compound, system, functional, remark, result
gaseous HfCl4(PMe3)⁻, "doublet, anion of: tetrachloro(trimethylphosphine)hafnium", ωB97X-D3(BJ), -, highest Hirshfeld spin population on one Cl atom 0.08; Hirshfeld spin population on the trimethylphosphine ligand 0.12
gaseous HfCl4(CO)⁺, "doublet, cation of: carbonyltetrachlorohafnium", ωB97X-D3(BJ), -, highest Hirshfeld spin population on one Cl atom 0.51; Hirshfeld spin population on the carbonyl ligand 0.00
gaseous TiCl3(OSiH3)⁺, "doublet, cation of: trichloro(siloxo)titanium", ωB97X-D3(BJ), the ion is at best metastable, highest Hirshfeld spin population on one Cl atom 0.50; Hirshfeld spin population on the siloxo ligand 0.00
gaseous NbCl5(CO)⁻, "doublet, anion of: carbonylpentachloroniobium", ωB97X-D3(BJ), -, highest Hirshfeld spin population on one Cl atom 0.07; Hirshfeld spin population on the carbonyl ligand 0.07
gaseous SnCl3(NCO)⁻, "doublet, anion of: trichloro(isocyanato)tin", ωB97X-D3(BJ), -, highest Hirshfeld spin population on one Cl atom 0.22; Hirshfeld spin population on the isocyanato ligand 0.04
gaseous SiCl3(Me-amd)⁻, "doublet, anion of: trichloro(N,N'-dimethylacetamidinato)silane", ωB97X-D3(BJ), -, "highest Hirshfeld spin population on one Cl atom 0.02; Hirshfeld spin population on the N,N'-dimethylacetamidinato ligand 0.91"
gaseous MoCl3(OMe)⁻, "quartet, anion of: trichloro(methoxo)molybdenum", ωB97X-D3(BJ), -, highest Hirshfeld spin population on one Cl atom 0.14; Hirshfeld spin population on the methoxo ligand 0.11
gaseous YCl3(OMe2)⁺, "doublet, cation of: trichloro(dimethyl ether)yttrium", ωB97X-D3(BJ), -, highest Hirshfeld spin population on one Cl atom 0.50; Hirshfeld spin population on the dimethyl ether ligand 0.00
gaseous MoCl5(NHMe)⁺, "doublet, cation of: pentachloro(methylamido)molybdenum", ωB97X-D3(BJ), the ion is at best metastable, highest Hirshfeld spin population on one Cl atom 0.04; Hirshfeld spin population on the methylamido ligand 0.94
gaseous SiCl3(O2CH)⁺, "doublet, cation of: trichloro(formato)silane", ωB97X-D3(BJ), -, highest Hirshfeld spin population on one Cl atom 0.35; Hirshfeld spin population on the formato ligand 0.64
gaseous GeCl3(NH2)⁺, "doublet, cation of: aminotrichlorogermane", ωB97X-D3(BJ), -, highest Hirshfeld spin population on one Cl atom 0.04; Hirshfeld spin population on the amido ligand 0.92
gaseous BCl2(NEt2)⁻, "doublet, anion of: dichloro(diethylamino)borane", ωB97X-D3(BJ), the ion is at best metastable, highest Hirshfeld spin population on one Cl atom 0.11; Hirshfeld spin population on the diethylamido ligand 0.18